[SOGGA] monoclinic MoReS₃Te in #6, Bi-on-Mo substitution (3-fold site), 1 in 4: density of states within about 0.4 eV of the Fermi level = 0.411 states/eV per atom